We ran r2SCAN+U on monoclinic Hf$_{2}$O$_{5}$Ti (space group P2$_{1}$/c) and found that its density is 8.35 g/cm3 and its E$_{compound}$ − E$_{competing}$ phases is 66 meV per atom.